Simulation summary

The $\mathrm{V_{Al}}$–$\mathrm{C_{Al}}$ center in corundum (alumina) (global-minimum configuration found for each charge state) was studied in DD-r²SCAN (remark: the spin is unsure; the supercell may bias an open shell's anisotropy; not checked against measurements), where its P$_{min}$ (q = 0), lowest principal value of the elastic dipole tensor P$_{ij}$ (P > 0 for expansion) equals 0.8 eV, its intermediate principal elastic dipole component, charge 0 (sign convention: positive = expansive) equals 4.2 eV and its highest principal component of the elastic dipole tensor, P$_{max}$ (charge state 0, positive for expansion of the host) equals 19.1 eV.